{"compound": "Cp adsorbed on Mo(110)", "method": "rev-vdW-DF2", "remark": "this method missed its lab check", "E_f (vs. CH₄(g), H₂(g)) [eV]": 3.50}
{"compound": "interstitial O in amorphous In-Ga-Zn-O with an In:Ga:Zn atomic ratio of 1:3:2", "system": "at a site where it rests at charge 0 as a peroxide ion, with O bonded to Ga at 1.87 Å, Zn at 2.07 Å, and O bonded to In at 2.19 Å, In at 2.25 Å, Fermi level at the conduction band minimum, against ½O2", "method": "r2SCAN", "remark": "a learned potential made the glass; not checked against measurements, and a related check on crystals missed; a single hole may be bound too weakly; one site in one model", "energy of formation for charge state -1 [eV]": -0.14}